DFT results

With r2SCAN+D3(BJ), we obtain for monoclinic Hf2S5SeTi (space group No. 8) (remark: doubtful) a m_e* of 0.64 m_e.
With HSE06 hybrid DFT, we obtain for monoclinic HgNaTe (space group No. 12) (remark: doubtful: it relaxed to a cell whose proportions differ from the given one's by over 8%) a m_e* of 0.27 m_e.